Formula  Space group  Case  Theory  Remark  Result
Sn₂BiTaO₆  R3̄  -  PBE0@PBE  -  theoretical minimum vertical band gap 3.808 eV
RhCo₃  Pmm2  uniaxially strained by -3% along [001]  PBE  -  theoretical energy gap 0.00 eV
MgAlLuO₄  I4mm  -  SevenNet-l3i5 (machine-learned potential)  -  mean atomic volume 11.2 Å^3/atom
WPI  P-6m2  -  PBEsol  -  DOS at the Fermi level 0.484 states/eV per atom
Nb₂SeTe₃  -  ultrathin sheet, uniaxially strained by -0.8% along a shortest lattice vector  PBEsol  -  lattice parameter along the a axis 3.513 angstrom; unit-cell edge length b 6.220 angstrom; ⟨dNN⟩ 2.667 angstrom; z_max − z_min of the atomic positions 3.779 angstrom; minimum first-shell distance around Se 2.556 angstrom; longest Se bond length in the first coordination shell 2.560 angstrom
Ga₃AlSb₂As₂  P3m1  -  SCAN  -  average DOS within approximately ±0.2 eV of the Fermi level 0.019 states/eV per atom
YSc₃InN₅  Cm  -  PBEsol  -  mh* (harmonic average over directions) 0.525 m_e
W3MoO12  Pmm2  +3% uniaxial strain along [001], other dimensions held  PBEsol  doubtful  mh* (harmonic average over directions) 1.579 m_e